Computed values

Crystal, Space group, System, Method, Remark, Result
C54 TiSi2(001)/TiSi2(001) interface with 3.4 F atoms/nm², -, "listed from the bottom up, close-packed rows parallel, with a the shortest axis and c the longest", LAK + Landauer transport, the same calculation in r2SCAN missed its lab check on sharp joins of pure metals; an idealized interface, specific resistance 1.97 fΩ m²; mean electron reflection probability 51.7 %; Landauer conductance per area 0.2622 ×10¹⁵ S/m²
an intermediate of the gas-phase protolysis RhF6 + HI → RhF5I + HF, -, "quartet, whose only reacting bonds are the old Rh-F and the new H-F", ωB97X-D3(BJ), -, H-F distance (bond that the reaction forms) 0.97 Å; H-F Mayer bond order (bond that the reaction forms) 0.83
low-cristobalite SiO2(101) with 4.9 single silanol groups per square nanometre, -, "reaction O-SiMe2(NMe2)* + H → O-SiMe2(NMeCH2)* + H2 (hydrogen abstraction by a radical; following O-H* + SiMe2(NMe2)2 → O-SiMe2(NMe2)* + HNMe2; the grafted Si is bonded to one O of the surface), 1.63 nm² cell", transition-state theory on ωB97M-V//r2SCAN+rVV10, not checked against measurements, "log10 of the rate of crossing the barrier in s⁻¹ (from the gas at 1 Torr, per free site, 100 °C) 2.1; log10 of the rate of crossing the barrier in s⁻¹ (from the gas at 1 Torr, per free site, 200 °C) 2.8; log10 of the rate of crossing the barrier in s⁻¹ (from the gas at 1 Torr, per free site, 300 °C) 3.2; log10 of the rate of crossing the barrier in s⁻¹ (from the gas at 1 Torr, per free site, 400 °C) 3.6"
the reaction SiHF* → SiH* + F* on Rh(111), -, -, rev-vdW-DF2, -, F-Si distance in the transition state (breaking bond) 2.64 Å; magnitude of the transition state's imaginary frequency (rigid slab) 102 cm-1; net Bader charge on the adsorbate in the transition state 0.36 e; zero-point correction to the forward barrier -0.04 eV
adsorbed atomic Mo on the Mo(110) surface (bcc phase), -, ideal cut, r2SCAN + transition-state theory with r2SCAN vibrations, this method missed its lab check, log10 of the defect's own diffusion coefficient in cm²/s at 300 °C (along [001]) -7.9; log10 of the surface mass-transport diffusivity δD in cm³/s at 100 °C (along [001]) -33.9; log10 of the surface mass-transport diffusivity δD in cm³/s at 300 °C (along [001]) -25.6; log10 of the surface mass-transport diffusivity δD in cm³/s at 400 °C (along [001]) -23.3
InGaZnO4 in the amorphous state, -, "O atom (bonded to 2 In and 1 Zn; 2.97 Å from the defect) at interstitial H (charge +1; as a hydroxyl; nearest metals Zn at 2.3 Å, In at 2.5 Å, In at 2.6 Å, Ga at 2.8 Å and Zn at 3.0 Å)", HSE06 on r2SCAN geometries, such values missed their lab check; a learned potential made the glass, quadrupole coupling C_Q of ¹⁷O 5.97 MHz
HfO2, Pca21, "interstitial H, charge -1, C1 symmetry, local vibrational mode: the 2nd highest of 3", DFT (r2SCAN), -, isotope shift of the harmonic wavenumber (D in place of the defect's H) -370.3 cm-1; harmonic H/D wavenumber ratio (D in place of the defect's H) 1.383
Cl/Si(100)-(2×1) at one Cl per dimer atom, -, "inhibitor layer of butanethiol (bound by BuSH + Cl* → C4H9S* + HCl), 1.18 nm² cell", HSE06-D3(BJ)//r2SCAN+rVV10, r2SCAN+rVV10 missed its lab check on layers' densities and losses; this layer may not form, reaction energy per added molecule (from 0 to 0.8 per nm²) 0.01 eV; reaction energy per added molecule (from 0.8 to 1.7 per nm²) 0.01 eV; reaction energy per added molecule (from 1.7 to 2.5 per nm²) -0.11 eV; reaction energy per added molecule (from 2.5 to 3.4 per nm²) 0.02 eV; reaction energy per added molecule (from 3.4 to 4.2 per nm²) 0.01 eV; reaction energy per added molecule (from 4.2 to 5.1 per nm²) 0.31 eV
Ru(0001)-(2×2) with 0.25 ML of O in hcp sites, -, "surface Ru atom (bonded to H and 9 Ru, and to S of the adsorbate; 1.2 Å below the adsorbate-free surface's top heavy atom) beside reacted PhSH (split into C6H5S (on O and Ru) and H (on Ru)), coverage 0.99 per nm²", RPBE ΔSCF on r2SCAN+rVV10 geometries, "its lab check passed, but had no case like this; other products may be lower", "core-level Ru 3d5/2 binding energy (from the Fermi level, calibrated to one measured line) 279.86 eV; core-level Ru 3d5/2 binding-energy shift (relative to the substrate's own line) -0.14 eV"
reactant-complex minimum on the gas-phase potential energy surface for the oxidative addition Ru(C6H6) + CH3CH2I → Ru(C2H5)(C6H6)I, -, triplet, r2SCAN-D4//ωB97X-D3(BJ) (ωB97X-V for some structures), not checked against measurements, enthalpy at 298 K relative to the separated reactants -109.7 kJ/mol
reaction Nb(N(CH3)2)5(g) + 15/2 SiH2I2(g) → NbSi2(s) + 2 SiI4(g) + 7/2 SiI2(g) + 5 HCN(g) + 10 H2(g) + 5 CH4(g), -, -, ωB97M(2) with measured sublimation enthalpies and rev-vdW-DF2's formation energy of the solid, the same calculation in ωB97M-V missed its lab check, reaction enthalpy at 298 K 7.45 eV
gas-phase reaction Si(NMe2)3(NEtMe) → SiH(NMe2)3 + MeN=CHMe, -, -, transition-state theory on PBE0-D3(BJ), not checked against measurements, log10 of the high-pressure rate constant in s⁻¹ (200 °C) -21.0; log10 of the high-pressure rate constant in s⁻¹ (300 °C) -15.0; log10 of the high-pressure rate constant in s⁻¹ (400 °C) -10.9